Calculated properties

amorphous SiO2 bearing 4.1 OH groups per square nanometer, C atom (in C6H20AlN3; bonded to 3 H and N; C-N 1.45 Å; one of 2 alike) of reacted Al(NMe2)3 (turned into C6H20AlN3 (with H2 from the slab, on O)), adsorption density 0.69 nm⁻² / PBEsol ΔSCF on r2SCAN+rVV10 geometries (remark: not checked against measurements; one small patch, and a learned potential made the glass; the surface is metastable, as it has a lower form; other products may be lower) / core-level C 1s binding-energy shift (relative to C bonded to 3 H and N in gaseous Al(NMe2)3): 0.00 eV
Ru(0001)-(2×2) with 0.25 ML of O in hcp sites, C atom (bonded to 3 H and N; C-N 1.41 Å; one of 2 alike) of intact adsorbed SiMe2(NMe2)2, adsorption density 0.99 nm⁻² / r2SCAN ΔSCF on r2SCAN+rVV10 geometries (remark: not checked against measurements) / core-level C 1s binding-energy shift (relative to C bonded to 3 H and N in gaseous SiMe2(NMe2)2, after adding the adsorbate-free surface's work function): -0.67 eV / initial-state part of the C 1s shift (relative to C bonded to 3 H and N in gaseous SiMe2(NMe2)2, after adding the adsorbate-free surface's work function): 1.97 eV / final-state (screening) part of the C 1s shift (relative to C bonded to 3 H and N in gaseous SiMe2(NMe2)2, after adding the adsorbate-free surface's work function): -2.64 eV
Mo(110) surface with a 1/2 ML (2×1) oxygen overlayer in threefold sites, C atom (bonded to 3 H and N; C-N 1.48 Å; one of 5 alike) of intact adsorbed HfCp(NMe2)3, adsorption density 0.89 nm⁻² / PBEsol ΔSCF on r2SCAN+rVV10 geometries (remark: not checked against measurements; at best metastable, as a reacted form is lower) / core-level C 1s binding-energy shift (relative to C bonded to 3 H and N in gaseous HfCp(NMe2)3, after adding the adsorbate-free surface's work function): -0.47 eV
β-Si3N4(0001) with 6.0 NH2 and 6.0 NH per nm², C atom (in C7H9Ru; bonded to H, 2 C and Ru; one of 4 alike) of the adsorbed product of the step N-H* + Ru(EtCp)2 → N-Ru(EtCp)* + EtCpH, coverage 0.67 per nm² / PBEsol ΔSCF on r2SCAN+rVV10 geometries (remark: not checked against measurements; the product may have lower forms) / core-level C 1s binding-energy shift (relative to C bonded to H, 2 C and Ru in gaseous Ru(EtCp)2, 1.43, 1.43 and 2.18 Å from its heavy neighbours): -1.21 eV
hydroxylated α-Al2O3(0001) slab carrying 15.3 bridging OH groups per square nanometer of surface, C atom (in C2H6AlO; bonded to 2 H, C and Al) of the adsorbed product of the step O-AlEt2* + H2O → O-AlEt(OH)* + C2H6 (earlier: AlEt3 monomer binds at O-H and loses Et as C2H6), adsorption density 0.73 nm⁻² / PBEsol ΔSCF on r2SCAN+rVV10 geometries (remark: not checked against measurements; the product may have lower forms) / core-level C 1s binding-energy shift (relative to C bonded to 2 H, C and Al in gaseous AlEt3): -1.49 eV
clean (110) surface of RuAl, C atom (in C5MoO5; bonded to O and Mo, and to 2 Ru of the surface; one of 2 alike) of reacted Mo(CO)6 (split into C5MoO5 (on Al and Ru) and CO (on Al and Ru)), adsorption density 1.00 nm⁻² / RPBE ΔSCF on r2SCAN+rVV10 geometries (remark: not checked against measurements; other products may be lower) / core-level C 1s binding-energy shift (relative to C bonded to O and Mo in gaseous hexacarbonylmolybdenum, after adding the adsorbate-free surface's work function): -3.26 eV
hydroxylated (-111) surface of monoclinic HfO2 with 2.3 terminal and 2.3 bridging OH groups per nm², C atom (in C4H12NSi; bonded to 3 H and N; one of 2 alike) of the adsorbed product of the step O-H* + SiMe2(NMe2)2 → O-SiMe2(NMe2)* + HNMe2, adsorption density 0.76 nm⁻² / PBEsol ΔSCF on r2SCAN+rVV10 geometries (remark: not checked against measurements; the product may have lower forms) / core-level C 1s binding-energy shift (relative to C bonded to 3 H and N in gaseous SiMe2(NMe2)2): -0.55 eV
bare Si(100) in the p(2×2) buckled-dimer reconstruction, C atom (in C4H10N; bonded to 2 H, N and C; one of 2 alike) of reacted SiH3(NEt2) (split into SiH3 (on Si) and C4H10N (on Si)), adsorption density 0.85 nm⁻² / HSE06 ΔSCF on r2SCAN+rVV10 geometries (remark: not checked against measurements; other products may be lower) / core-level C 1s binding-energy shift (relative to C bonded to 2 H, N and C in gaseous SiH3(NEt2)): -0.84 eV
bare NiAl(110), C atom (in CO; bonded to O, and to Ni of the surface) of reacted Mo(CO)6 (split into C5MoO5 (on Al and Ni) and CO (on Ni)), coverage 1.08 per nm² / RPBE ΔSCF on r2SCAN+rVV10 geometries (remark: not checked against measurements; other products may be lower) / core-level C 1s binding-energy shift (relative to C bonded to O and Mo in gaseous hexacarbonylmolybdenum, after adding the adsorbate-free surface's work function): -2.48 eV
p(2×2)-O/Ir(111) (0.25 ML, fcc hollow), C atom (bonded to 3 C and Ir) of intact adsorbed (1,3-cyclohexadiene)(methylcyclopentadienyl)iridium, adsorption density 0.98 nm⁻² / RPBE ΔSCF on r2SCAN+rVV10 geometries (remark: not checked against measurements) / core-level C 1s binding-energy shift (relative to C bonded to 3 C and Ir in gaseous Ir(MeCp)(chd), after adding the adsorbate-free surface's work function): 0.48 eV
bare C54-TiSi2(001), C atom (bonded to 3 H and C, and to Ti of the surface; one of 2 alike) of intact adsorbed GaEt3, coverage 0.64 per nm² / RPBE ΔSCF on r2SCAN+rVV10 geometries (remark: not checked against measurements; the thin slab distorts; the surface is metastable, as it has a lower form; at best metastable, as a reacted form is lower) / core-level C 1s binding-energy shift (relative to C bonded to 3 H and C in gaseous GaEt3, after adding the adsorbate-free surface's work function): -1.65 eV
clean (100) surface of MgO, C atom (bonded to 2 F, and to O and Mg of the surface) of intact adsorbed CF2, adsorption density 0.71 nm⁻² / HSE06 ΔSCF on r2SCAN+rVV10 geometries (remark: not checked against measurements; at best metastable, as a reacted form is lower) / core-level C 1s binding-energy shift (relative to C bonded to 2 F in gaseous CF2): -5.32 eV